Computed values

Ca₃N₂ (tricalcium dinitride) (P3̄m1) / hybrid DFT (HSE06) / calculated minimum direct energy gap: 2.97 eV [lab value: Ca3N2 (α, anti-bixbyite, Ia-3): band gap 1.55 eV]
hexagonal Bi2Ge2Te5 (P-3m1) / hybrid DFT (HSE06) / calculated minimum direct energy gap: 0.91 eV / calculated band gap with SOC: 0.00 eV
TlAuS2 (P4bm) / hybrid DFT (HSE06) / calculated minimum direct energy gap: 1.39 eV / theoretical density: 7.35 g cm⁻³
CrTi₂O₅ (Cmcm) / hybrid DFT (HSE06) / calculated minimum direct energy gap: 1.22 eV
Cs₂CaF₄ (I4/mmm) / hybrid DFT (HSE06) / calculated minimum direct energy gap: 8.47 eV
BaAg2SiSe4 (I-42m) / hybrid DFT (HSE06) / calculated minimum direct energy gap: 1.94 eV / calculated band gap with SOC: 1.24 eV [lab value: band gap 1.83 eV (tetragonal)]
NaBeN (Cmce) / r2SCANh / calculated minimum direct energy gap: 2.46 eV / theoretical density: 2.38 g cm⁻³ / formation energy with respect to competing phases: -45 meV atom⁻¹
Ba₃OSe₂ (P4/nmm) / hybrid DFT (HSE06) / calculated minimum direct energy gap: 2.95 eV / theoretical density: 5.02 g cm⁻³ / formation energy with respect to competing phases: 37 meV atom⁻¹
boric oxide-II / DFT (r2SCAN) / calculated minimum direct energy gap: 9.66 eV
Zr₂ON₂ (Fddd) / DFT (r2SCAN) / calculated minimum direct energy gap: 1.71 eV
Na₂Li₂Mg₂Sn₆B₉N₉Se₁₆ (P6̄m2) / hybrid DFT (HSE06) / calculated minimum direct energy gap: 1.33 eV
NaAgGeF₆ (Pnn2) / hybrid DFT (HSE06) / calculated minimum direct energy gap: 5.00 eV / calculated band gap with SOC: 4.87 eV / theoretical density: 3.57 g cm⁻³ / formation energy with respect to competing phases: 14 meV atom⁻¹